Calculations on KPd(SO4)2 [C2/m] with r2SCAN yield an average electron effective mass of 2.20 m_e.
Calculations on C20H24CdCl2N4O10 [P-1] with r²SCAN+rVV10 yield an average electron effective mass of 1.50 m_e.
Calculations on C17H40N8O10 [C2] with r²SCAN+rVV10 yield an average electron effective mass of 7.40 m_e.
With r2SCAN, we obtain for HgCdZnF6 [P-31c] an average electron effective mass of 0.46 m_e.
Calculations on LiAgBr2 [P-4m2] with r²SCAN+rVV10 yield an average electron effective mass of 0.34 m_e.
Calculations on NaMoF4 [P21/c] with r²SCAN+U yield an average electron effective mass of 2.00 m_e.
With r2SCAN, we obtain for PdSb2O6 [P-31m] an average electron effective mass of 2.80 m_e.
Calculations on Tl2SrUBr8 [P-1] with r²SCAN+U yield an average electron effective mass of 46.00 m_e.